Within r2SCAN with HSE06 band edges, a substitutional Er impurity at the C site in 3C-carborundum [F4̄3m, #216] (with chemical potentials relative to the elements of 0 eV for Er and 0 eV for C) (remark: not converged with the cell's size; the guest's 4f shell is frozen; not checked against measurements) is found to have a formation energy with Fermi level at valence band top (charge +2) of 6.56 eV, a formation energy with Fermi level at valence band top (charge -1) of 13.20 eV and a formation energy with Fermi level in mid gap of 8.79 eV.
Within PBE0-D3(BJ)/SMD//B3LYP-D4, the hydrolysis of the Si-Si bond in Si(SiH₃)₃-SiH₃ (a cluster model of silicon) in aqueous solution (3 further explicit waters, in pure water, direct path with no adduct) (remark: this method missed its lab check) is found to have a Gibbs energy of the reactant complex relative to the separated reactants (25 °C) of 21.6 kJ/mol, a Gibbs energy of the first transition state relative to the separated reactants (Si-O forms, Si-Si breaks and H transfer, 25 °C) of 151.0 kJ/mol, a Gibbs energy of the intermediate relative to the separated reactants (with the bond broken and a new group on the center, 25 °C) of 137.5 kJ/mol and a Gibbs energy of the product complex relative to the separated reactants (25 °C) of 1.0 kJ/mol.
Within RPBE + dilute-defect thermodynamics with r2SCAN vibrations, Al vacancy in PdAl [P213] (remark: the same calculation in r2SCAN missed its lab check on diffusion in compounds) is found to have a log10 of the equilibrium concentration per lattice site at 400 °C (stoichiometric crystal) of -11.2, a log10 of the equilibrium concentration per lattice site at 400 °C (0.2 at.% excess Al) of -14.8 and a log10 of the equilibrium concentration per lattice site at 400 °C (0.2 at.% excess Pd) of -7.7.
Within r2SCAN with spin–orbit coupling, BaPdGe3 [I4mm] (r2SCAN structure) is found to have a ballistic conductance per area (across the (001) plane) of 0.359 ×10¹⁵ S/m², a ballistic conductance per area (across the (100) plane) of 0.494 ×10¹⁵ S/m², a ballistic conductance per area (across the (110) plane) of 0.490 ×10¹⁵ S/m², a ballistic conductance per area (across the (101) plane) of 0.483 ×10¹⁵ S/m² and a ballistic conductance per area (across the (111) plane) of 0.483 ×10¹⁵ S/m².
A Zn atom (neighbours O at 1.90, 2.00, 2.02 and 2.04 Å; nearest metal Zn at 2.97 Å) in amorphous indium gallium zinc oxide with an atomic ratio of In:Ga:Zn = 1:3:6 (defect-free, quenched sample 1) was studied in LAK ΔSCF on r2SCAN geometries (remark: not checked against measurements; a learned potential made the glass), where its core-level Zn 2p binding-energy shift (relative to its element's mean in the defect-free film) equals -0.09 eV.
an fcc Cu bicrystal with substitutional Sb at its Σ5 (310)[001] symmetric tilt boundary (one Sb atom per 0.20 nm² of boundary, pulled along its normal at 0 K with the lateral lattice held, 40-site bicrystal 3.6 Å across at its narrowest with boundaries 12 Å apart, strain counted from the clean bicrystal's length) was studied in r2SCAN, where its distance between the Cu-Cu neighbours that the load stretches most (at 0% strain) equals 2.54 Å and its radius of the largest void, to the nearest nucleus (at 0% strain) equals 2.0 Å.
An O atom (bonded to 2 In and 2 Zn at 2.07 to 2.24 Å) in amorphous In-Zn-O with In:Zn = 1:3 (defect-free, quenched sample 2) was studied in HSE06 on r2SCAN geometries (remark: such values missed their lab check; a learned potential made the glass), where its quadrupole coupling C_Q of ¹⁷O equals -2.14 MHz.
InGaZnO4 (R3m) with Sn on 25% of the In sites (3.1×10²¹ cm⁻³) (crystal with Ga and Zn in separate layers, periodic array of neutral dopants, at the undoped r2SCAN lattice, no spin-orbit coupling) was studied in HSE06 on r2SCAN geometries (remark: not checked against measurements), where its number of free electrons per dopant equals 1 and its calculated band gap of the undoped host equals 2.996 eV.
Within r2SCAN+rVV10, the etch step PF3(g) → F (on 1 Ge) + PF2 (on 1 Ge) (PF3 breaking its P-F bond) on unpassivated (100) surface of germanium with p(2×2)-ordered asymmetric dimers (1.28 nm² cell) is found to have a zero-point correction to the activation barrier (from the adsorbed state) of -0.05 eV, a zero-point correction to the transition-state energy (relative to the separated reactants) of -0.01 eV, a zero-point correction to the adsorption energy before reaction of 0.04 eV and a zero-point correction to the reaction energy (from the separated reactants to the product) of -0.01 eV.
Within r2SCAN+rVV10, monoclinic P21/c Hf₀.₅Zr₀.₅O₂ with 18.8% cation-site Er doping and 4.69% of O sites vacant for charge compensation (stress-free, one quasi-random Hf13Zr13Er6O61 cell) (remark: not checked against measurements) is found to have a mean optical permittivity of 4.52.
La3TlC [Pm-3m] (r2SCAN structure) was studied in HSE06 + Boltzmann transport with a constant mean free path (remark: the same calculation in r2SCAN missed its lab check), where its ordinary weak-field Hall coefficient at 295 K (negative if electron-like) equals 7.18 ×10⁻¹⁰ m³/C.
CH₂CHCHCH₂ adsorbed on the Rh(211) surface was studied in rev-vdW-DF2, where its zero-point energy change on adsorption equals 0.02 eV, its net Bader charge on the adsorbate equals -0.15 e, its work function change on adsorption (one adsorbate per 1.07 nm²) equals -0.61 eV and its highest harmonic wavenumber of the adsorbate equals 3076 cm-1.